First-principles data

[r2SCAN] amorphous In-Ga-Zn oxide (In:Ga:Zn = 4:1:1), O atom (bonded to 2 In, 1 Ga and 1 Zn; 3.56 Å from the defect) at interstitial H (charge +1; as a hydroxyl; nearest metals Zn at 2.3 Å, In at 2.6 Å, Ga at 2.7 Å, In at 2.7 Å and In at 2.9 Å) (remark: such values missed their lab check; a learned potential made the glass; includes a lasting rearrangement of the glass): C_Q(¹⁷O) = 3.41 MHz, quadrupolar asymmetry parameter η_Q = 0.73
[rev-vdW-DF2] cleavage of iodine from surface-bound AlH(CH3)2I, with AlH(CH3)2 and I both staying adsorbed, on θ-CuAl2(001) terminated by aluminum (remark: this method puts whole depositions too far uphill): reaction energy for separately adsorbed reactants and products = -0.04 eV
[r²SCAN+rVV10] unsupported 8-cation-layer (011) slab cleaved from ferroelectric o-HfO2 (Pca21), c as the polar axis, biaxial strain of +3%, OH⁻/H⁺ adsorbed on the positive/negative polar surfaces, 1 each per 39 Å² (remark: not checked against measurements): interlayer spacing between cation layers 1 and 2 (numbered from the positively polarized surface) = 1.322 Å, interlayer spacing between cation layers 2 and 3 (numbered from the positively polarized surface) = 1.949 Å, interlayer spacing between cation layers 3 and 4 (numbered from the positively polarized surface) = 1.663 Å, interlayer spacing between cation layers 4 and 5 (numbered from the positively polarized surface) = 1.806 Å, interlayer spacing between cation layers 5 and 6 (numbered from the positively polarized surface) = 1.669 Å, interlayer spacing between cation layers 6 and 7 (numbered from the positively polarized surface) = 1.862 Å
[transition-state theory on r²SCAN+rVV10] amorphous SiOₓ with x = 1.75 (modelled as Si40O70), reaction Si-O + NH3 → Si-NH2 + H-O of one molecule with one Si-O bond, at one 1.63 Å bond picked for a low transition state, with the attacked Si bonded to 4 O, and the leaving O to 2 Si at an angle of 137° to the bond (remark: not checked against measurements; the glass is a bond-switching model; no tunnelling or back reaction): log10 prefactor (s⁻¹, incl. ZPE term, 900 °C) = 13.5
[PBEsol at r²SCAN's lattice] 4H-carborundum, Mg on the Si site, 4H polytype, charge -2, C3v symmetry, local vibrational mode: the 3rd highest of 4, mostly of atoms other than the defect's Mg, degenerate, in a phonon gap (remark: its lab check passed, but had no case like this): harmonic frequency = 687 1/cm
[PBE0-D3(BJ)//ωB97X-D3(BJ)] gas-phase dissociative ionization e⁻ + Ti(NH2)2(NMe2)2 → Ti(NH2)2(NMe2) + NMe2⁺ + 2 e⁻ (remark: not checked against measurements; a ground state's spin is unsure; the ion is taken intact, though it has a lower isomer): thermochemical threshold at 0 K = 11.79 eV
[harmonic transition-state theory on rev-vdW-DF2] reaction MoO2Br2* + Al* → MoO2Br* + AlBr* on the Mo(321) surface (remark: this method missed its lab check on barriers; the barrier may be too low, as DFT didn't follow the whole path): 200 °C forward rate constant per site at unit coverages, log10(k/s⁻¹) = 6.0, 300 °C forward rate constant per site at unit coverages, log10(k/s⁻¹) = 7.2, 400 °C forward rate constant per site at unit coverages, log10(k/s⁻¹) = 8.1, log10 of the reverse reaction rate per site in s⁻¹ at unit coverages and 300 °C = 5.5
[PBEsol] layered hexagonal (held flat) AlN with Sc on 33.3% of the cation sites, clamped to the wurtzite phase's (0001) plane at +3% biaxial strain, one quasi-random Al32Sc16N48 cell (remark: not checked against measurements): relative energy (wurtzite film = 0) = 34.1 meV per formula unit
[optB88-vdW//rev-vdW-DF2] scission of surface-bound CH2NH into surface-bound CH2 and NH on Ru(10-15) (remark: not checked against measurements): reaction energy for separately adsorbed reactants and products = -0.25 eV
[HSE06] Si (elemental silicon), C–vacancy complex (C_Si–v_Si), net spin moment: 0 μB for charge 0, 1 μB for charge -1 (remark: the spin is unsure; may be a broken-symmetry spin state; from an extrapolated curve; such barriers missed their lab check, and real ones can be far lower): classical hole capture barrier at charge -1 from the configuration coordinate diagram = 0.62 eV
[HSE06 on r²SCAN+rVV10 geometries] Sc-substituted polar orthorhombic Hf0.5Zr0.5O2 with Sc on 12.5% of cation sites and 3.12% of the O sites vacant to compensate it, all stresses relaxed to zero, one SQS model Hf14Zr14Sc4O62, homogeneous (not domain-wall) switching with polar and spacer layers swapped (remark: not checked against measurements): ΔE_sw (switching barrier) = 36.6 meV per formula unit
[PBE0-D3(BJ)/SMD//B3LYP-D4] ethylenediamine-assisted hydrolysis of the Si–O bond in Si(OH)3-OSiH3 (SiO2 cluster model) in aqueous solution, associative attack at 1 molar etchant, with 3 more water molecules included explicitly (remark: this method missed its lab check): complexation free energy at 25 °C (reactant complex minus separated reactants) = -7.6 kJ/mol, Gibbs free energy of the first transition state (Si-O bond formation and 2 H transfers) relative to the separated reactants at 25 °C = 45.1 kJ/mol, relative Gibbs energy of the intermediate adduct (25 °C, separated reactants taken as zero) = 27.5 kJ/mol, ΔG of TS2 vs. separated reactants (Si–O cleavage, 25 °C) = 50.1 kJ/mol, relative Gibbs energy of the post-reaction complex (25 °C, separated reactants as zero) = -1.9 kJ/mol